Computed values

PBEsol + non-self-consistent spin-orbit coupling on rescaled r²SCAN geometries gives a freestanding (0001) thin film (t = 0.72 nm) of TaN [P6̄m2] (thickness 5 atomic layers, two Ta-terminated surfaces, plus an ordered top-side N adlayer, areal density 6.7 at./nm², T = 300 K, I ∥ [11̄00]) (remark: not checked against measurements; for the clean film: functionals differ widely on its moments) a ballistic conductance ratio G/G_clean (same crystallographic direction) of 0.824.
r²SCAN+rVV10//rev-vdW-DF2 gives the dissociation of adsorbed HCOOH into adsorbed COOH and H on Ru(0001) at an EtCp precoverage of 1.3 nm⁻² (lateral cell area: 1.59 nm²) (remark: the same calculation in rev-vdW-DF2 missed its lab check on clean surfaces' barriers; the clean surface's cell may differ in width; the top lies below the separated reactants or products) a ΔE_TS relative to the clean surface (gas-phase reference for both) of 0.02 eV.
DFT-HSE06 gives the Ni interstitial (Niᵢ) in fluorite CaF₂ (atoms exchanged with reservoirs of the pure elements) (remark: a lower state may be missing; a hybrid suits this metal reservoir poorly; not checked against measurements) a ΔE_f(q = -2) with the Fermi energy at the VBM of 22.08 eV.
HSEsol predicts that a Zn dopant on a Ga site (Zn_Ga) in monoclinic Ga₂O₃ (minimum-energy configuration at every charge state) (remark: not checked against measurements) has a V_rel (q = 0) of 3.2 Å3.
DD-r²SCAN predicts that a Ga dopant on a Hf site complexed with an O-site vacancy (Ga_Hf–V_O) in HfZrO₄ [Pc] (ordered alloy, lowest-energy configuration for each charge state) (remark: its two charges lie on unlike sites or axes; not checked against measurements) has a (1-/1+) charge transition level above the VBM of 4.18 eV, a pressure coefficient of ε(+1/-1) − E_V of 13 meV/GPa and a d(E_C − E_T)/dp, +1/-1 level of 1 meV/GPa.
PBEsol on rescaled r²SCAN geometries gives a free-standing 0.9 nm thick (010) film of TiSi2 [Cmcm] (6 atomic layers, both faces Si-terminated and cut 1.99 Å above the next Ti layer, 300 K, current along [100]) (remark: not checked against measurements) a ballistic-limit G/W of 9.78 G₀/nm, a Sharvin conductance per unit area of 0.846 ×10¹⁵ S/m², a ballistic conductance per unit area relative to bulk of 2.23 and a conductivity normalised by its bulk value at the same constant τ of 1.76.
rev-vdW-DF2 predicts that the reaction AlH(Me-amd)* → AlH* + Me-amd* on Al-terminated RuAl(100) (Me-amd: N,N'-dimethylacetamidinate) (remark: this method puts whole depositions too far uphill) has a ΔE_rxn (species adsorbed separately) of -0.05 eV.
HSE06 ΔSCF on r²SCAN+rVV10 geometries predicts that a C atom (bonded to H, N and C; one of 2 alike) of intact adsorbed pyridine on Si(100)-(2×1), with one F on each dimer atom (coverage 0.85 per nm²) (remark: at best metastable, as a reacted form is lower; less sure, as electrons probably drifted into a level that the hole pulls down) has a C 1s binding energy (referenced to the vacuum level of the adsorbate-free surface, calibrated to one measured line) of 292.35 eV.
scalar-relativistic r²SCAN predicts that the Hf–Au pair (neutral atoms, isolated) (lowest electronic state identified) has an energy difference ΔE between the second-lowest and lowest electronic configurations found at a separation of 2 Å of 0.20 eV and an energy difference ΔE between the second-lowest and lowest electronic configurations found at a separation of 2.2 Å of 0.15 eV.
DFT-HSE06 predicts that a vacancy of In next to a vacancy of P in zinc-blende InP [F-43m] (charge -1, spin 1/2, about C3v symmetry, nucleus: P with 4 In at 2.56 Å, 6.32 Å from the atom with the most spin, mean of 6 alike) (remark: this charge is never the stable one; the isotropic part lacks core polarization) has a ³¹P A-tensor principal component of least magnitude of 9.36 MHz, a ³¹P A-tensor principal component of second-largest magnitude of 9.43 MHz and a largest-magnitude principal value of the ³¹P hyperfine tensor of 15.2 MHz.
LAK with a full core hole on r²SCAN geometries predicts that the O atom (of those within 4 Å) whose 1s level changes most at an O vacancy (charge 0) in a-InGaZnO₄ (remark: such values missed their lab check; a learned potential made the glass; some sites may ionize in a larger cell; some sites include a lasting rearrangement of the glass) has a shift of the intensity-weighted mean energy of the oxygen K-edge absorption from the same atom's defect-free value, averaged across the 6 sites where the absorber is bound to 2 In and 1 Ga of 0.11 eV, a shift of the centroid of the O K-edge absorption (relative to the same atom without the defect, mean over the 8 sites where it's bonded to 2 In, 1 Ga and 1 Zn) of 0.03 eV, a shift of the intensity-weighted mean energy of the oxygen K-edge absorption from the same atom's defect-free value, averaged across the 3 sites where the absorber is bound to 2 In and 2 Zn of -0.05 eV, a shift of the intensity-weighted mean energy of the oxygen K-edge absorption from the same atom's defect-free value, averaged across the 3 sites where the absorber is bound to 3 In and 1 Ga of -0.13 eV, a shift of the intensity-weighted mean energy of the oxygen K-edge absorption from the same atom's defect-free value, averaged across the 4 sites where the absorber is bound to 1 In and 2 Ga of 0.01 eV and a shift of the centroid of the O K-edge absorption (relative to the same atom without the defect, mean over the 7 sites where it's bonded to 1 In, 1 Ga and 1 Zn) of -0.05 eV.
PBEsol ΔSCF on r²SCAN+rVV10 geometries predicts that a C atom (bonded to O and 2 C, and to O of the surface) of intact adsorbed acetone on hydroxylated monoclinic HfO2(-111), with 2.3 terminal OH and 2.3 bridging OH per nm² (coverage 0.76 per nm²) (remark: its lab check passed, but had no case like this; a bond of the surface opens) has a C 1s binding energy (referenced to the vacuum level of the adsorbate-free surface, calibrated to one measured line) of 293.15 eV.